When the platinum aluminum germanide PtAl4Ge (space group P4/mmm) is calculated with PET-MAD-S 1.6 (machine-learned potential), the G_Hill is 50.02 GPa, the Young's modulus E in the Hill approximation is 128.1 GPa, the C11 is 173.8 GPa, the C12 is 63.11 GPa, the C13 is 67.13 GPa and the C33 is 138.6 GPa. We ran PBEsol on Zn2AlGa3Se4S4 (space group P222) (remark: doubtful) and found that its harmonic average of the effective mass of holes over crystal directions is 0.753 m0. We ran r2SCAN on a W substitutional on Sc (WSc) (12-fold site) in scandium palladium silicide Sc5Pd4Si6 (space group C2/m) (1 in 10) and found that its DOS within ~0.4 eV of E_F is 0.383 states/eV per atom. We ran r2SCAN+rVV10 on a neutral Ir-on-Pd antisite (IrPd) in intermetallic IrRhPd (space group P-3m1) (54-atom cell, from the pure elements) and found that its energy of formation is 0.4 eV. When a Cl substitutional on S (ClS) (next to 1 Re and 2 W) in a sheet of tantalum tungsten rhenium sulfide TaWReS6 (1 in 30) is calculated with TM (remark: doubtful: it includes the strain energy of another functional's geometry), the substitution energy is 1.3 eV. When intermetallic HfTaAg(101) surface (space group P4/nmm) (12.8 Å film) is calculated with PBEsol, the E_surf is 2.2 J/m2. We ran PBEsol+DMFT on the yttrium manganese sulfide Y3Mn3S8 (space group R-3m) (remark: not the ground state) and found that its largest paramagnetic-state d-shell local moment at long times is 4.455 μB and its largest instantaneous d-shell magnetic moment is 4.507 μB. We ran r2SCAN on intermetallic YSc2Cu(110) surface (space group Cmcm) (12.7 Å film) and found that its workfunction is 3.3 eV. We ran r2SCAN on intermetallic NiCu3 (space group P4/mmm) and found that its lattice parameter a is 2.509 Å and its lattice parameter c is 7.074 Å. We ran MACE-MPA-0 (machine-learned potential) on the (110) surface of Mn2CoZn (space group F-43m) (8.0 Å film) and found that its E_surf is 1.6 J/m2. We ran rVV10 on an Al substitutional on W (AlW) (site 1 of 2) in niobium tungsten molybdenum telluride NbW2MoTe8 (space group P3m1) (1 in 6) and found that its DOS within ~0.4 eV of E_F is 0.545 states/eV per atom. When Ag2GeS2Se (space group Cmc21) is calculated with r2SCAN, the volume is 24 A^3/atom.